First-principles data

Calculations on one Cu ad-atom on Cu(111) covered by 1.0 ML of pseudomorphic Ru with r2SCAN+rVV10 (remark: not checked against measurements; the adatom is metastable, as it's lower once it enters or rearranges the surface; the adatom is partly embedded, or the surface buckles under it; the slab's magnetism may be an artefact; the added element's arrangement is assumed) yield an Ea for hopping along the fast-diffusion direction of 0.707 eV.
With r2SCAN+rVV10, we obtain for a single Sb adatom on Mo(110) (remark: this method missed its lab check on barriers) an Ea for hopping along the fast-diffusion direction of 0.617 eV.
Calculations on an isolated W adatom on W(110) with in-surface In at a concentration of 1/4 ML with GGA-PBEsol (remark: not checked against measurements; the adatom is metastable, as it's lower once it enters or rearranges the surface; the added element's arrangement is assumed) yield an Ea for hopping along the fast-diffusion direction of 2.661 eV and an adatom–surface atom exchange barrier, Eex of 2.575 eV.
Calculations on Mo on Ru(0001)-supported pseudomorphic bilayer Au (one adatom) with r2SCAN+rVV10 (remark: not checked against measurements; the added element's arrangement is assumed) yield an Ea for hopping along the fast-diffusion direction of 0.284 eV.